DFT results

| compound | system | theory | remark | log10 θ_mol,eq (fractional, non-reactive) at 250 °C |
|---|---|---|---|---|
| OH-terminated amorphous HfO2 (6.7 OH nm⁻²) | tetrakis(ethylmethylamido)hafnium adsorbed on a full inhibitor layer of ethanol (bound by EtOH + OH* → C2H5O* + H2O; 5.9 per nm²), less one molecule per cell,, cell footprint 1.19 nm², gas pressure set to 10 Pa | transition-state theory on optB88-vdW//r2SCAN+rVV10 | not checked against measurements; crowded by its periodic images; one patch of a glass that a learned potential made; with estimated vibrations | -4.8 |